At the HSE06//r2SCAN+rVV10 level, the removal of one surface atom as Si(g) on S-covered Si(100) at 0.8 S atoms/nm², starting from the clean p(2×2) buckled-dimer surface (lateral cell area of 1.18 nm²) (remark: not checked against measurements; an upper bound) shows a removal energy at the easiest site found, with any ligands taken from the surface of 4.69 eV.

According to binary-encounter-Bethe (BEB) theory on G0W0 levels//ωB97X-D3(BJ), gaseous MoCp2(OMe)2 (name: bis(cyclopentadienyl)dimethoxomolybdenum) (remark: not checked against measurements) has a total cross section for ionization by electron impact at 8 eV of 0.506 Å², a total cross section for ionization by electron impact at 10 eV of 1.92 Å², a total cross section for ionization by electron impact at 12 eV of 4.31 Å², a total cross section for ionization by electron impact at 15 eV of 8.78 Å², a total cross section for ionization by electron impact at 20 eV of 17.5 Å² and a total cross section for ionization by electron impact at 30 eV of 30.0 Å².

At the binary-encounter-Bethe (BEB) theory on Hartree-Fock orbitals with an ωB97M-V threshold level, gaseous Ir(NO) (name: nitrosyliridium) (remark: not checked against measurements; its ionization threshold is unsure) shows a total cross section for ionization by electron impact at 10 eV of 0.774 Å², a total cross section for ionization by electron impact at 12 eV of 1.91 Å², a total cross section for ionization by electron impact at 15 eV of 3.52 Å², a total cross section for ionization by electron impact at 20 eV of 5.53 Å² and a total cross section for ionization by electron impact at 30 eV of 8.22 Å².

According to HISS, N_O–N_O in monoclinic HfO₂ (at O sites with 3 Hf neighbors (average 2.08 Å) and 3 Hf neighbors (average 2.08 Å), spin moment 2 μB in the +2 charge state and 1 μB in the +1 charge state) (remark: the spin is unsure) has an offset ΔQ of the potential energy curve minima for charge states +2 and +1 of 2.66 amu^½ Å and a largest single-atom relaxation between charge states +2 and +1 of 0.13 Å.